Crystal & Space group & Theory & Volume [Å³/atom] \\
\hline
Al$_{3}$GaS$_{4}$F$_{4}$ & P3m1 & rVV10 & 19 \\